DFT results

- ordered Sn0.25Ge0.75O2 in C2, Al at the Ge position (Al_Ge) (site 2 of 2), substituted fraction x = 1/6: PBEsol substitution energy E_sub -0.7 eV
- Hg3Se2Te in Cc, As at the Te position (As_Te), substituted fraction x = 1/6: PET-MAD-S 1.6 (machine-learned potential) substitution energy E_sub 0.9 eV
- VNi in Pnma, Au substituting for Ni (11-fold site), 1 in 16: r2SCAN substitution energy E_sub 0.9 eV
- rhombohedral barium bismuth oxide, Hf at the Ba position (Hf_Ba), substituted fraction x = 1/8: HSE06 (remark: doubtful: it includes the strain energy of another functional's geometry) substitution energy E_sub -1.6 eV
- Na3GaF6 in R-3, Zn substituting for Ga, 1 in 4: r²SCAN+rVV10 substitution energy E_sub 4.6 eV
- Ba4ZnIn2 in I4/mmm, Al at the In position (Al_In), substituted fraction x = 1/8: r2SCAN substitution energy E_sub 0.9 eV
- SO3 (sulfuric anhydride) in P2_1/c, vanadium at the S position, substituted fraction x = 1/8: PBEsol (remark: doubtful: it includes the strain energy of another functional's geometry) substitution energy E_sub -2.5 eV
- CaPtGa5 in P4/mmm, Zn at the Ga position (Zn_Ga) (12-fold site), substituted fraction x = 1/20: r2SCAN substitution energy E_sub 0.2 eV
- ordered Sr0.8Ca0.2O in I4/m, Na at the Ca position (Na_Ca), substituted fraction x = 1/4: TM (remark: doubtful: it includes the strain energy of another functional's geometry) substitution energy E_sub 4.3 eV
- ordered Cd0.75Hg0.25Se0.5Te0.5 in Pm, P at the Se position (P_Se) (next to 3 Cd and 1 Hg), substituted fraction x = 1/8: HSE06 substitution energy E_sub 2.2 eV
- Li2SO4 (dilithium sulfate) in Cmcm, N at the O position (N_O) (2-fold site), substituted fraction x = 1/24: r²SCAN+rVV10 substitution energy E_sub 5.0 eV
- Al6Ge5 in R-3c, Cd at the Ge position (Cd_Ge) (6-fold site), substituted fraction x = 1/20: r2SCAN substitution energy E_sub 1.4 eV
- C15 NbCr2 in Fd-3m, Ag at the Nb position (Ag_Nb), substituted fraction x = 1/8: PBEsol substitution energy E_sub 1.5 eV
- Y6As2PTe3 in P-1, Se at the Te position (Se_Te) (site 2 of 2), substituted fraction x = 1/9: SCAN+rVV10 (remark: doubtful: it includes the strain energy of another functional's geometry) substitution energy E_sub -0.9 eV
- Sc3Rh4Ga in R-3m, Pt at the Rh position (Pt_Rh) (8-fold site), substituted fraction x = 1/16: r²SCAN+SOC substitution energy E_sub 0.0 eV
- Pb4SnS3Se2 in Imm2, Ag substituting for Pb (site 4 of 4), 1 in 12: r²SCAN+SOC (remark: doubtful: it includes the strain energy of another functional's geometry) substitution energy E_sub 1.1 eV
- In2BP3 in I-4m2, Zn at the In position (Zn_In), substituted fraction x = 1/10: SevenNet-0 (machine-learned potential) substitution energy E_sub -0.7 eV
- RbTe in Pbam, Sr at the Rb position (Sr_Rb), substituted fraction x = 1/16: HSE06 substitution energy E_sub -0.1 eV
- rock-salt SnSe in Fm-3m, Li substituting for Sn, 1 in 16: SevenNet-0 (machine-learned potential) substitution energy E_sub -1.3 eV
- In3Se4 in R-3m, Ir at the In position (Ir_In) (6-fold site), substituted fraction x = 1/12: optB86b-vdW (remark: doubtful: it includes the strain energy of another functional's geometry) substitution energy E_sub 1.1 eV
- Ag2CuSbS4 in I-42m, As at the S position (As_S), substituted fraction x = 1/16: optPBE-vdW (remark: doubtful: it includes the strain energy of another functional's geometry) substitution energy E_sub 1.1 eV
- Nb4AlC2 in Cmcm, Sn at the Al position (Sn_Al), substituted fraction x = 1/4: r2SCAN substitution energy E_sub 1.0 eV
- CaRh2GaSi in I4mm, As at the Si position (As_Si), substituted fraction x = 1/5: PET-OMAD-S (machine-learned potential) substitution energy E_sub 0.3 eV
- Ta2N (tantalum heminitride) in P-31m, Bi at the Ta position (Bi_Ta), substituted fraction x = 1/18: PET-OMat-S (machine-learned potential) substitution energy E_sub 5.0 eV